DFT results

pristine α-Al₂O₃(0001), F atom (bonded to Al of the surface; F-surface Al 1.66 Å) of reacted MoF6 (split into F4Mo (on Al and O) and 2 × F (on Al)), surface coverage 0.73 nm⁻² by r2SCAN on r2SCAN+rVV10 geometries (remark: other products may be lower) => ground-state q_Bader(F) -0.84 e, net Bader charge of the core-ionized fluorine atom, core-hole charge included 0.01 e, core-hole-induced increase in the adsorbate's Bader electron count (overestimates CT) 0.19